Computed values

| Compound | Space group | Functional | Remark | Energy relative to the Pmn21 phase [meV atom⁻¹] |
|---|---|---|---|---|
| HGaO2 | Pa-3 | DFT (LDA) | doubtful: it includes the strain energy of another functional's geometry | 70.89 |
| MgO2Zn | R-3m, No. 166 | WC | - | -4.10 |
| GaAlN2 | P3m1 | MACE-MPA-0+D3(BJ) (machine-learned potential) | - | 4.53 |